Computed values

- rhombohedral BiFeO3 (R3c), Cr substituting for Bi, 1 in 8: r2SCAN ΔE_sub -1.26 eV
- orthorhombic TaNbMoP3 (Amm2), substitutional hafnium on the niobium site, 1 in 5: BEEF-vdW average DOS within approximately ±0.4 eV of the Fermi level 0.292 states/eV per atom
- hexagonal TiMnGaC (P-6m2), substitutional nitrogen on the carbon site, 1 in 8: HSE06 average DOS within approximately ±0.4 eV of the Fermi level 0.269 states/eV per atom, spin polarisation near the Fermi level -24.71 %, total spin magnetic moment of the cell 28.74 Bohr magnetons, max. atomic spin moment ms 3.730 Bohr magnetons
- tetragonal Co2NiAg(100) surface (I4/mmm), 3.6 Å film: PBEsol work function φ 4.59 eV
- monoclinic NaVF4(001) surface (P2_1/c), 3.7 Å film: PBEsol+DMFT largest local d moment surviving at long times in the paramagnet 1.966 Bohr magnetons, max. d-shell μ_inst 2.091 Bohr magnetons
- orthorhombic Ga3As2Sb(110) surface (Cmc2_1), 12.1 Å film: SCAN+rVV10 ionisation energy 5.00 eV
- trigonal SrCu2Se2(11-20) surface (P-3m1), 4.1 Å film: r2SCAN electron affinity 2.30 eV
- Cd2Hg8Se3STe6 (Pm): PBEsol atomic volume 31.9 Å³/atom
- CrIr3 (Pmmn), neutral Ir vacancy (site 2 of 2), 32-atom cell, Cr-rich: HSE06 (remark: doubtful: it includes the strain energy of another functional's geometry) defect formation enthalpy ΔHf 2.91 eV
- BaMg3 (Fm-3m), (110) surface, 16.5 Å film: r2SCAN+SOC calculated band gap 0.00 eV
- Sc5In3C4S4 (Cm): PBEsol calculated band gap 0.00 eV
- orthorhombic RbCuMnTe2 (F222): mBJ net magnetic moment μ 1.00 Bohr magnetons per atom
- rhombohedral ZrV3C4 (R-3m), substitutional boron on the carbon site (next to 6 V), 1 in 16: r2SCAN average DOS within approximately ±0.4 eV of the Fermi level 0.424 states/eV per atom
- rhombohedral Rh3Co4 (R3m): LDA average DOS within approximately ±0.4 eV of the Fermi level 1.457 states/eV per atom, spin polarisation near the Fermi level -23.07 %, max. atomic spin moment ms 1.689 Bohr magnetons
- rhombohedral Na2TlSbI6 (R3), substitutional magnesium on the sodium site (site 1 of 2), 1 in 8: r2SCAN ΔE_sub 1.37 eV
- orthorhombic Ta2Rh2GaAl (Amm2): r2SCAN a-axis lattice constant 5.290 Å, lattice parameter b 4.449 Å, lattice parameter c 7.705 Å, ρ_calc 12.17 g/cm3, average distance from each atom to its closest neighbor 2.592 Å, Rh–neighbour distance averaged over the 11 closest atoms 2.757 Å
- orthorhombic Li2SrAsH (Cmcm): PBEsol directionally averaged hole effective mass (harmonic mean) 0.362 m_e, VRH shear modulus G 30.59 GPa, E_VRH 72.95 GPa, Poisson's ratio νH in the Hill approximation 0.192, aggregate compressional wave velocity VP 4.774 km/s
- rhombohedral RbLi2SbBr6 (R-3), substitutional lead on the antimony site, 1 in 4: LDA (remark: doubtful: it includes the strain energy of another functional's geometry) ΔE_sub 0.31 eV
- chromium gallium carbide MAX phase, substitutional lead on the gallium site, 25% Pb: WC average DOS within approximately ±0.4 eV of the Fermi level 0.972 states/eV per atom, total spin magnetic moment of the cell 0.000 Bohr magnetons, max. atomic spin moment ms 0.000 Bohr magnetons
- tetragonal Cs2PdH4(100) surface (P4_2/mnm), 12.2 Å film: r2SCAN ionisation energy 4.20 eV
- MnB4 (manganese tetraboride), (010)-oriented film, about 11 Å thick, with Al for the outermost B: r2SCAN (remark: doubtful) work function φ 3.99 eV
- orthorhombic HfZr2N(100) surface (Cmc2_1), 4.8 Å film: MACE-MPA-0 (machine-learned potential) γ_surf 1.94 J/m²
- monoclinic Mo2InGaO8 (C2): SCAN+rVV10 (remark: doubtful: it includes the strain energy of another functional's geometry) E_f -2.00 eV per atom
- Sc2HfRu3 (P-3m1), neutral Ru-on-Hf antisite, 36-atom cell: r2SCAN average DOS within approximately ±0.4 eV of the Fermi level 0.604 states/eV per atom
- TaNb2MoCo12 (I4mm), neutral Ta-on-Co antisite (site 1 of 4), 32-atom cell: LDA average DOS within approximately ±0.4 eV of the Fermi level 0.989 states/eV per atom
- monoclinic K6Fe2O5 (Cm), substitutional sulfur on the oxygen site (site 2 of 3), 1 in 10: r2SCAN+rVV10 total spin magnetic moment of the cell 0.000 Bohr magnetons, max. atomic spin moment ms 3.309 Bohr magnetons
- orthorhombic MgZrSc5Sn (Amm2): r2SCAN polycrystalline transverse sound velocity 3.016 km/s, Debye temperature derived from elastic moduli 349.9 K
- CaAg2Si2 (Fmmm): PET-MAD-S 1.6 (machine-learned potential) atomic volume 19.1 Å³/atom
- monoclinic Fe2Pt5Ni5 (C2/m), neutral nickel monovacancy (next to 4 Ni and 8 Pt), 36-atom cell, from the pure elements: r2SCAN defect formation enthalpy ΔHf 1.27 eV
- cubic Cu6BiO8 (Fm-3m): OFR2 average DOS within approximately ±0.4 eV of the Fermi level 0.563 states/eV per atom
- monoclinic WGeAs (C2/m), neutral germanium monovacancy, 36-atom cell: BEEF-vdW (remark: doubtful: the moment doesn't fit the electron count, so bands are partly filled on this k-mesh) total spin magnetic moment of the cell 0.524 Bohr magnetons, max. atomic spin moment ms 0.203 Bohr magnetons
- monoclinic Y6ScInN8 (P2/m), substitutional phosphorus on the nitrogen site (site 3 of 4), 1 in 16: r2SCAN a-axis lattice constant 6.018 Å, lattice parameter b 3.454 Å, lattice parameter c 11.34 Å, mean dopant-site bond length (CN = 6) 2.568 Å, volumetric strain based on volume per atom 3.778 %